Simulation summary

At the r2SCAN level, HfZr$_{5}$Ga$_{3}$ (P6$_{3}$/mcm) shows a mean Bader basin volume (Hf) of 19.3 Å³, a mean Bader basin volume (Zr) of 17.7 Å³ and a mean Bader basin volume (Ga) of 23.6 Å³.
At the r2SCAN level, HoRuSi (Pnma) shows a mean Bader basin volume (Ho) of 15.4 Å³, a mean Bader basin volume (Ru) of 20.8 Å³ and a mean Bader basin volume (Si) of 16.5 Å³.
According to r2SCAN, Sr2CoIn3 (P63/mmc) has a mean Bader basin volume (Sr) of 20.9 Å³, a mean Bader basin volume (Co) of 22.4 Å³ and a mean Bader basin volume (In) of 31.1 Å³.
At the r2SCAN+rVV10 level, C10H8CdN2O2S2 (P21/c) shows a mean Bader basin volume (N) of 9.6 Å³, a mean Bader basin volume (H) of 6.1 Å³, a mean Bader basin volume (Cd) of 16.5 Å³, a mean Bader basin volume (C) of 10.7 Å³, a mean Bader basin volume (O) of 15.0 Å³ and a mean Bader basin volume (S) of 27.6 Å³.
At the r2SCAN level, ScRh5 (Cmmm) shows a mean Bader basin volume (Sc) of 9.2 Å³ and a mean Bader basin volume (Rh) of 15.5 Å³.
At the r2SCAN+U level, CaNiO$_{3}$ (R$\bar{3}$c) shows a mean Bader basin volume (Ca) of 10.9 Å³, a mean Bader basin volume (Ni) of 6.9 Å³ and a mean Bader basin volume (O) of 11.2 Å³.
According to r2SCAN, Mg4Pd2Ga3 (C2/m) has a mean Bader basin volume (Mg) of 6.7 Å³, a mean Bader basin volume (Pd) of 28.5 Å³ and a mean Bader basin volume (Ga) of 25.4 Å³.
At the r2SCAN+rVV10 level, BaLaAuTe2Se (Cmcm) shows a mean Bader basin volume (Ba) of 27.8 Å³, a mean Bader basin volume (La) of 22.2 Å³, a mean Bader basin volume (Au) of 26.2 Å³, a mean Bader basin volume (Te) of 40.9 Å³ and a mean Bader basin volume (Se) of 30.3 Å³.
According to r2SCAN, AgZnIn2 (Amm2) has a mean Bader basin volume (Ag) of 20.9 Å³, a mean Bader basin volume (Zn) of 17.2 Å³ and a mean Bader basin volume (In) of 22.6 Å³.
According to r2SCAN+rVV10, C$_{17}$H$_{19}$IrOS (P$\bar{1}$) has a mean Bader basin volume (Ir) of 17.6 Å³, a mean Bader basin volume (H) of 6.7 Å³, a mean Bader basin volume (C) of 9.8 Å³, a mean Bader basin volume (O) of 18.2 Å³ and a mean Bader basin volume (S) of 22.0 Å³.
According to r2SCAN, BaCe$_{2}$FeS$_{5}$ (I4/mcm) has a mean Bader basin volume (Ba) of 26.2 Å³, a mean Bader basin volume (Ce) of 19.6 Å³, a mean Bader basin volume (Fe) of 12.5 Å³ and a mean Bader basin volume (S) of 27.0 Å³.
According to r2SCAN, Ti$_{5}$WAl$_{4}$ (P4/mmm) has a mean Bader basin volume (Ti) of 12.3 Å³, a mean Bader basin volume (W) of 23.7 Å³ and a mean Bader basin volume (Al) of 18.9 Å³.
At the r2SCAN level, hafnium tin carbide MAX phase (P6$_{3}$/mmc) shows a mean Bader basin volume (Hf) of 13.8 Å³, a mean Bader basin volume (Sn) of 27.4 Å³ and a mean Bader basin volume (C) of 14.3 Å³.
At the r2SCAN level, Cu$_{2}$GaAlSe$_{4}$ (I$\bar{4}$) shows a mean Bader basin volume (Cu) of 15.2 Å³, a mean Bader basin volume (Ga) of 14.6 Å³, a mean Bader basin volume (Al) of 6.5 Å³ and a mean Bader basin volume (Se) of 30.5 Å³.
At the r2SCAN level, Y2Pt6Ge (C2/m) shows a mean Bader basin volume (Y) of 14.0 Å³, a mean Bader basin volume (Pt) of 20.3 Å³ and a mean Bader basin volume (Ge) of 12.1 Å³.
According to r2SCAN+U, SrCrF5 (C2/c) has a mean Bader basin volume (Sr) of 16.8 Å³, a mean Bader basin volume (Cr) of 7.6 Å³ and a mean Bader basin volume (F) of 16.5 Å³.
According to r2SCAN, Rh$_{2}$ZrSb (P6$_{3}$/mmc) has a mean Bader basin volume (Rh) of 18.9 Å³, a mean Bader basin volume (Zr) of 13.9 Å³ and a mean Bader basin volume (Sb) of 19.7 Å³.
At the r2SCAN level, EuBiO$_{2}$F (P2$_{1}$/m) shows a mean Bader basin volume (Eu) of 17.7 Å³, a mean Bader basin volume (Bi) of 27.1 Å³, a mean Bader basin volume (O) of 15.5 Å³ and a mean Bader basin volume (F) of 17.0 Å³.
According to r2SCAN+rVV10, monoclinic SmCs3P2S8 (P21/c) has a mean Bader basin volume (Cs) of 36.9 Å³, a mean Bader basin volume (Sm) of 17.8 Å³, a mean Bader basin volume (P) of 9.9 Å³ and a mean Bader basin volume (S) of 31.1 Å³.
At the r2SCAN+rVV10 level, BiNiSe (P3m1) shows a mean Bader basin volume (Bi) of 25.9 Å³, a mean Bader basin volume (Ni) of 12.7 Å³ and a mean Bader basin volume (Se) of 23.5 Å³.
At the r2SCAN level, BaAg$_{2}$MgV$_{2}$O$_{8}$ (P$\bar{3}$) shows a mean Bader basin volume (Ag) of 17.9 Å³, a mean Bader basin volume (Ba) of 23.8 Å³, a mean Bader basin volume (Mg) of 4.6 Å³, a mean Bader basin volume (V) of 7.2 Å³ and a mean Bader basin volume (O) of 13.9 Å³.
According to r2SCAN+rVV10, GaUCl$_{6}$ (C2/m) has a mean Bader basin volume (Ga) of 22.4 Å³, a mean Bader basin volume (U) of 17.4 Å³ and a mean Bader basin volume (Cl) of 32.5 Å³.
According to r2SCAN, SrLaIr$_{2}$Ga$_{2}$ (P$\bar{3}$m1) has a mean Bader basin volume (Sr) of 19.5 Å³, a mean Bader basin volume (La) of 21.0 Å³, a mean Bader basin volume (Ir) of 30.1 Å³ and a mean Bader basin volume (Ga) of 18.6 Å³.
According to r2SCAN+rVV10, C$_{20}$H$_{17}$N$_{3}$ (P2$_{1}$) has a mean Bader basin volume (C) of 9.6 Å³, a mean Bader basin volume (H) of 6.2 Å³ and a mean Bader basin volume (N) of 17.8 Å³.
At the r2SCAN+rVV10 level, LiSr$_{2}$CeTe$_{4}$ (P2/m) shows a mean Bader basin volume (Li) of 4.7 Å³, a mean Bader basin volume (Sr) of 20.3 Å³, a mean Bader basin volume (Ce) of 22.8 Å³ and a mean Bader basin volume (Te) of 51.3 Å³.
According to r2SCAN, BaNiPu$_{2}$N$_{4}$ (Cmcm) has a mean Bader basin volume (Ba) of 23.3 Å³, a mean Bader basin volume (Ni) of 10.5 Å³, a mean Bader basin volume (Pu) of 16.8 Å³ and a mean Bader basin volume (N) of 13.4 Å³.
At the r2SCAN+U level, Ba2NiTe3O12 (R-3m) shows a mean Bader basin volume (Ba) of 28.2 Å³, a mean Bader basin volume (Ni) of 8.6 Å³, a mean Bader basin volume (Te) of 8.5 Å³ and a mean Bader basin volume (O) of 14.1 Å³.
According to r2SCAN, Cs$_{2}$Be$_{2}$O$_{3}$ (P2$_{1}$/c) has a mean Bader basin volume (Cs) of 36.7 Å³, a mean Bader basin volume (Be) of 1.6 Å³ and a mean Bader basin volume (O) of 21.3 Å³.
According to r2SCAN, NiRh$_{4}$Zn (C2/m) has a mean Bader basin volume (Ni) of 10.8 Å³, a mean Bader basin volume (Rh) of 14.5 Å³ and a mean Bader basin volume (Zn) of 10.3 Å³.
At the r2SCAN level, MgAg5 (R32) shows a mean Bader basin volume (Mg) of 6.3 Å³ and a mean Bader basin volume (Ag) of 19.6 Å³.
According to r2SCAN, Ca$_{2}$NiPt$_{4}$Ge$_{3}$ (P$\bar{4}$m2) has a mean Bader basin volume (Ca) of 13.1 Å³, a mean Bader basin volume (Ni) of 13.3 Å³, a mean Bader basin volume (Pt) of 23.2 Å³ and a mean Bader basin volume (Ge) of 15.9 Å³.
At the r2SCAN level, Th$_{2}$Hg (I4/mcm) shows a mean Bader basin volume (Th) of 30.7 Å³ and a mean Bader basin volume (Hg) of 27.5 Å³.